Computed values

formula & space group & case & functional & result \\
\hline
Li3Cu2Al4 & P-3m1 & - & r²SCAN & resistivity at 300 K of a square wire 8 nm wide in r2SCAN, with any correction for spin-orbit coupling 26.5 μΩ cm; Drude lifetime of the electrons at 300 K 28.1 fs; phonon-limited resistivity at 77 K by Ziman's formula in r2SCAN, with any correction for spin-orbit coupling 0.57 μΩ cm; plasma energy in r2SCAN 5.41 eV; rise of the phonon-limited resistivity with temperature at 300 K in r2SCAN, with any correction for spin-orbit coupling 0.408 % per K; ratio of the highest to the lowest resistivity by direction in r2SCAN, with any correction for spin-orbit coupling 1.16 \\
LiCu6 & R-3 & - & r²SCAN & resistivity at 300 K of a square wire 8 nm wide in r2SCAN, with any correction for spin-orbit coupling 12.6 μΩ cm; Drude lifetime of the electrons at 300 K 27.1 fs; phonon-limited resistivity at 77 K by Ziman's formula in r2SCAN, with any correction for spin-orbit coupling 0.44 μΩ cm; plasma energy in r2SCAN 7.63 eV; rise of the phonon-limited resistivity with temperature at 300 K in r2SCAN, with any correction for spin-orbit coupling 0.374 % per K; ratio of the highest to the lowest resistivity by direction in r2SCAN, with any correction for spin-orbit coupling 1.04 \\
Zr4N & Cmce, No. 64 & - & r²SCAN & resistivity at 300 K of a square wire 8 nm wide in r2SCAN, with any correction for spin-orbit coupling 76.6 μΩ cm; Drude lifetime of the electrons at 300 K in r2SCAN, with any correction for spin-orbit coupling 15.7 fs; phonon-limited resistivity at 77 K by Ziman's formula in r2SCAN, with any correction for spin-orbit coupling 7.63 μΩ cm; plasma energy in r2SCAN, with any correction for spin-orbit coupling 2.44 eV; rise of the phonon-limited resistivity with temperature at 300 K 0.372 % per K; ratio of the highest to the lowest resistivity by direction in r2SCAN, with any correction for spin-orbit coupling 1.24 \\
ZrNbC2 & R-3m, No. 166 & - & r²SCAN & resistivity at 300 K of a square wire 8 nm wide in r2SCAN, with any correction for spin-orbit coupling 35.0 μΩ cm; Drude lifetime of the electrons at 300 K in r2SCAN, with any correction for spin-orbit coupling 6.7 fs; phonon-limited resistivity at 77 K by Ziman's formula 2.07 μΩ cm; plasma energy in r2SCAN, with any correction for spin-orbit coupling 5.69 eV; rise of the phonon-limited resistivity with temperature at 300 K in r2SCAN, with any correction for spin-orbit coupling 0.450 % per K; ratio of the highest to the lowest resistivity by direction in r2SCAN, with any correction for spin-orbit coupling 1.19 \\
WC-type VN & P-6m2 & - & r²SCAN & resistivity at 300 K of a square wire 8 nm wide in r2SCAN, with any correction for spin-orbit coupling 86.0 μΩ cm; Drude lifetime of the electrons at 300 K in r2SCAN, with any correction for spin-orbit coupling 94.9 fs; phonon-limited resistivity at 77 K by Ziman's formula in r2SCAN, with any correction for spin-orbit coupling 0.64 μΩ cm; plasma energy in r2SCAN, with any correction for spin-orbit coupling 1.61 eV; rise of the phonon-limited resistivity with temperature at 300 K 0.578 % per K; ratio of the highest to the lowest resistivity by direction in r2SCAN, with any correction for spin-orbit coupling 1.10 \\
Na3Ba2Cu2 & R-3m, No. 166 & spin-orbit: if heavy & r²SCAN & resistivity at 300 K of a square wire 8 nm wide in r2SCAN, with any correction for spin-orbit coupling 65.1 μΩ cm \\
Pd3Se8 & R-3, No. 148 & - & r²SCAN & resistivity at 300 K of a square wire 8 nm wide in r2SCAN, with any correction for spin-orbit coupling 123.4 μΩ cm; Drude lifetime of the electrons at 300 K 6.12 fs; phonon-limited resistivity at 77 K by Ziman's formula in r2SCAN, with any correction for spin-orbit coupling 18.32 μΩ cm; plasma energy in r2SCAN 2.86 eV; rise of the phonon-limited resistivity with temperature at 300 K in r2SCAN, with any correction for spin-orbit coupling 0.352 % per K; ratio of the highest to the lowest resistivity by direction in r2SCAN, with any correction for spin-orbit coupling 1.11 \\
LiMgIn & P63/mmc, No. 194 & - & r²SCAN & resistivity at 300 K of a square wire 8 nm wide in r2SCAN, with any correction for spin-orbit coupling 26.1 μΩ cm; Drude lifetime of the electrons at 300 K in r2SCAN, with any correction for spin-orbit coupling 8.5 fs; phonon-limited resistivity at 77 K by Ziman's formula in r2SCAN, with any correction for spin-orbit coupling 2.72 μΩ cm; plasma energy in r2SCAN, with any correction for spin-orbit coupling 6.39 eV; rise of the phonon-limited resistivity with temperature at 300 K in r2SCAN, with any correction for spin-orbit coupling 0.356 % per K; ratio of the highest to the lowest resistivity by direction 1.05 \\
YZrNi2 & Amm2, No. 38 & spin-orbit: if heavy & r²SCAN & resistivity at 300 K of a square wire 8 nm wide in r2SCAN, with any correction for spin-orbit coupling 42.4 μΩ cm \\
Zr2O & P312, No. 149 & - & r²SCAN & resistivity at 300 K of a square wire 8 nm wide in r2SCAN, with any correction for spin-orbit coupling 64.8 μΩ cm; Drude lifetime of the electrons at 300 K in r2SCAN, with any correction for spin-orbit coupling 9.0 fs; phonon-limited resistivity at 77 K by Ziman's formula in r2SCAN, with any correction for spin-orbit coupling 15.66 μΩ cm; plasma energy in r2SCAN, with any correction for spin-orbit coupling 2.13 eV; rise of the phonon-limited resistivity with temperature at 300 K in r2SCAN, with any correction for spin-orbit coupling 0.384 % per K; ratio of the highest to the lowest resistivity by direction in r2SCAN, with any correction for spin-orbit coupling 5.64 \\
Nb3Mo3Al2 & Pmm2, No. 25 & spin-orbit: if heavy & r²SCAN & resistivity at 300 K of a square wire 8 nm wide in r2SCAN, with any correction for spin-orbit coupling 109.9 μΩ cm \\
Zr2AlN MAX phase & - & - & r²SCAN & resistivity at 300 K of a square wire 8 nm wide in r2SCAN, with any correction for spin-orbit coupling 37.7 μΩ cm; Drude lifetime of the electrons at 300 K in r2SCAN, with any correction for spin-orbit coupling 11.9 fs; phonon-limited resistivity at 77 K by Ziman's formula in r2SCAN, with any correction for spin-orbit coupling 2.69 μΩ cm; plasma energy in r2SCAN, with any correction for spin-orbit coupling 4.08 eV; rise of the phonon-limited resistivity with temperature at 300 K in r2SCAN, with any correction for spin-orbit coupling 0.401 % per K; ratio of the highest to the lowest resistivity by direction 1.34 \\